Computed values

Calculations on interfacial C in Mo(110)/bcc Ta(110) matched in a coincidence cell (A = 0.63 nm² per solute, coincidence lattice of 9:8 surface meshes, azimuthal rotation 19.5°, Ta strained by 1.1% and 1.1%) with DFT-r2SCAN (remark: not checked against measurements; an idealized interface, with no sites tried inside the Ta; an atom of the conductor has entered the other material) yield a segregation energy from an interstitial site in bulk Mo (negative if bound) (most stable site) of -1.41 eV.
Calculations on nitrogen at the Σ11 (332)[1$\bar{1}$0] symmetric tilt boundary of body-centered cubic Mo (A = 0.93 nm² per solute) with DFT-PBEsol (remark: the same calculation in r2SCAN missed its lab check) yield a segregation energy from an interstitial site in bulk Mo (negative if bound) (most stable site) of -2.26 eV.
Calculations on H-segregated Mo(001)/TiN(001) coincidence interface (most favourable interstitial site, a single solute atom per 0.79 nm², 8:9 in-plane cell ratio, misoriented by 45°, TiN strained -0.7%/-0.7%) with DFT-r2SCAN (remark: not checked against measurements; an idealized interface, with no sites tried inside the TiN) yield a segregation energy from an interstitial site in bulk Mo (negative if bound) of -0.74 eV.